DFT results

| formula | symmetry | system | theory | result |
|---|---|---|---|---|
| La2AgCuO2Te2 | P-4m2 | - | r2SCAN+SOC | valence spin splitting 0.00 meV; conduction spin splitting 65 meV |
| ordered Sn0.5Si0.5Se2 | P-42c | - | r2SCAN+rVV10 | shear modulus 13.5 GPa; Young's modulus 35.2 GPa; Poisson ratio 0.30; density 4.62 g/cm³; hydrostatic bulk modulus 28.7 GPa; universal anisotropy index 4.0 |
| Cu2FeInSe4 | I-42m | - | r2SCAN shifted to the HSE06 gap | refractive index at 589 nm (across c) 4.58; refractive index at 589 nm (along c) 4.74 |
| Sc3Rh2In3 | P-62m | - | DFT-r2SCAN | colour CIELAB (L*) 77; colour CIELAB (a*) 1; colour CIELAB (b*) 4; colour CIELAB (C*) 4 |
| NaU2Se6 | Immm | - | r2SCAN+rVV10 | volume 25 Å³ per atom |
| Sc2RhGa5 | I4/mmm | - | DFT-r2SCAN | interband ε2 (3 eV) 15; interband ε2 (5 eV) 9.3 |
| NaCdGe | Imm2 | - | DFT-r2SCAN | resistivity times mean free path along worst axis 37.2 ×10⁻¹⁶ Ω m² |
| SrMgCo2Ge2 | P-3m1 | - | DFT-r2SCAN | bulk modulus 69 GPa |
| KZrS2F | P21/m | - | DFT-r2SCAN | hole mass (along b) 0.23 m_e; hole mass (along c) 6.8 m_e |
| CaAgSn | P-6m2 | - | DFT-r2SCAN | resistivity times mean free path along worst axis 46.4 ×10⁻¹⁶ Ω m² |
| C13H32Br2N2O2 | P1 | - | r2SCAN+rVV10 | shear modulus 5.1 GPa; Young's modulus 13.3 GPa; Poisson ratio 0.31; density 1.54 g/cm³; hydrostatic bulk modulus 11.3 GPa; universal anisotropy index 0.85 |
| Hf2FeNiIr2Al2 | P-4m2 | - | DFT-r2SCAN | volume 15 Å³ per atom |
| aluminium arsenate | Cmcm | - | r2SCAN+SOC | valence spin splitting 0.00 meV; valence spin splitting coefficient α 0.00 eV Å; conduction spin splitting 0.00 meV; conduction spin splitting coefficient α 0.00 eV Å |
| AgP3O8 | C2/m | - | DFT-r2SCAN | r2SCAN gap without the coupling 3.53 eV |
| RbMnCl2F | P4/mmm | - | r2SCAN+U | net moment 0.0 μB per atom |
| Ca3Sn2N2 | I4/mmm | 119Sn Mössbauer resonance | DFT-r2SCAN | isomer shift against CaSnO3 or SnO2 (Sn) 1.96 mm/s; quadrupole splitting (Sn) 1.42 mm/s; field gradient Vzz (Sn) -17.2 ×10²¹ V/m²; field gradient's asymmetry (Sn) 0.00 |